First-principles data

Formula; Space group; System; Functional; Einstein frequency along the stiffest axis (all other atoms fixed) [1/cm]; Einstein-oscillator wavenumber ν̃_E for one atom vibrating along its second-stiffest axis in an otherwise rigid lattice [1/cm]; Einstein wavenumber along the softest principal axis (all other atoms fixed) [1/cm]
BN; F-43m, No. 216; vacancy-hydrogen pair (V_N–H_i), charge +1, nearly C3v symmetry, atom: the defect's H, with 1 B as neighbours; r²SCAN; 2130; 1071; 1026
cubic O3Y2; -; aluminum-nitrogen pair (Al_Y–N_O), charge +2, C1 symmetry, atom: the defect's N, with 1 O, 1 Al and 1 Y as neighbours; r²SCAN; 716; 600; 295